DFT results

the reaction Co(acac)3* → Co(CH3C(O)CHC(CH2)O)(acac)2* + H* on Co/Si-terminated CoSi(100) precovered with 1.3 acac per nm² (1.56 nm² cell, acac: acetylacetonate) was studied in rev-vdW-DF2 (remark: this method missed its lab check on clean surfaces' barriers; any barrier to entering the layer is left out), where its E_a,app (from the gas-phase reactant) equals -0.10 eV.
Within RPBE//rev-vdW-DF2, the reaction AlH(CH3)2* → Al(CH3)2* + H* on Al-terminated γ-TiAl(110) precovered with 17.5 F per nm² (1.37 nm² cell) (remark: the layer has a lower arrangement that the search missed; the barrier may be too high, as the path starts above the reactants' lowest state; the surface itself rearranges; the layer rearranges into a higher form than its reference, and a lower one may exist; the search may have missed a lower arrangement of the layer; may include a further rebuilding of the surface; any barrier to entering the layer is left out) is found to have an E_a,app (from the gas-phase reactant) of 0.91 eV.
the dissociation of SiH3Cl* into SiH3* and Cl* on the Si-terminated C54 TiSi2(111) surface precovered with 15.4 F atoms/nm² (1.36 nm² cell) was studied in RPBE//rev-vdW-DF2 (remark: the layer has a lower arrangement that the search missed; the barrier may be too high, as the path starts above the reactants' lowest state; the surface itself rearranges; counts from the reactant's rearranged layer; the top may be too high, as its layer is in a higher form than the reactant's; may include a further rebuilding of the surface), where its E_a,app (from the gas-phase reactant) equals 3.03 eV.
the reaction MoH2Cp2* → MoH2(cyclo[CCHCHCHCH])(Cp)* + H* on Mo(110) was studied in r2SCAN+rVV10//rev-vdW-DF2 (remark: the same calculation in rev-vdW-DF2 missed its lab check; it probably has a faster way to split), where its E_a,app (from the gas-phase reactant) equals -4.05 eV.
the reaction N2H4* → 2 NH2* on Rh(211) precovered with 2.8 CH2CHCH2 per nm² (1.07 nm² cell) was studied in optB88-vdW//rev-vdW-DF2 (remark: the same calculation in rev-vdW-DF2 missed its lab check on clean surfaces' barriers; any barrier to entering the layer is left out), where its E_a,app (from the gas-phase reactant) equals -0.88 eV.
the reaction CH3CH2OH* → CH3CH2O* + H* on Ru(0001) precovered with 5.9 Cl per nm² (1.02 nm² cell) was studied in rev-vdW-DF2 (remark: this method missed its lab check on clean surfaces' barriers; any barrier to entering the layer is left out), where its E_a,app (from the gas-phase reactant) equals -0.04 eV.
AlCl3* scission to AlCl2* + Cl* on Al-terminated RuAl (100) precovered by 5.6 Cl nm⁻² (1.07 nm² cell) was studied in rev-vdW-DF2 (remark: this method missed its lab check on clean surfaces' barriers; the saddle has no imaginary mode on a rigid slab; the search may have missed a lower arrangement of the layer; any barrier to entering the layer is left out), where its E_a,app (from the gas-phase reactant) equals -1.49 eV.
the reaction Ir(MeCp)(chd)* → Ir(chd)* + (MeCp)* on Ir(111) precovered with 5.6 CO per nm² (1.61 nm² cell, chd: 1,3-cyclohexadiene) was studied in r2SCAN+rVV10//rev-vdW-DF2 (remark: the same calculation in rev-vdW-DF2 missed its lab check on clean surfaces' barriers; any barrier to entering the layer is left out; DFT didn't follow the whole path), where its E_a,app (from the gas-phase reactant) equals -0.43 eV.
Within rev-vdW-DF2, the reaction Cu(P(CH3)3)(Cp)* → Cu(Cp)* + P(CH3)3* on Al-terminated θ-CuAl2(001) precovered with 21.9 Cu per nm² (1.83 nm² cell) (remark: this method missed its lab check on clean surfaces' barriers; the layer has a lower arrangement that the search missed; the layer is metastable) is found to have an E_a,app (from the gas-phase reactant) of -2.45 eV and a ΔE_TS relative to the clean surface (gas-phase reference for both) of -1.04 eV.
the reaction AlH3(N(CH3)3)* → AlH2(N(CH3)3)* + H* on Al/Sc-terminated Al3Sc(111) precovered with 5.2 I per nm² (1.16 nm² cell) was studied in rev-vdW-DF2 (remark: this method missed its lab check on clean surfaces' barriers), where its E_a,app (from the gas-phase reactant) equals -0.97 eV.
Within optB88-vdW//rev-vdW-DF2, the surface reaction Si3H8* → SiH3SiH2SiH2* + H* on silicon-terminated NiSi2(111) precovered with 5.2 CH2CHCH2/nm² (1.15 nm² cell) (remark: the same calculation in rev-vdW-DF2 missed its lab check on clean surfaces' barriers; the layer has a lower arrangement that the search missed; the surface itself rearranges; the search may have missed a lower arrangement of the layer; the barrier may be too low, as DFT didn't follow the whole path) is found to have an E_a,app (from the gas-phase reactant) of 1.45 eV.
Within RPBE//rev-vdW-DF2, the reaction Co(tmeda)Cl2* → Co(CH3N(CH2)CH2CH2N(CH3)CH3)Cl2* + H* on Si-terminated CoSi2(111) precovered with 16.1 Si per nm² (1.49 nm² cell, tmeda: tetramethylethylenediamine) (remark: only an estimate, as no saddle converged; a reactant or product has no intact minimum) is found to have an E_a,app (from the gas-phase reactant) of 1.78 eV.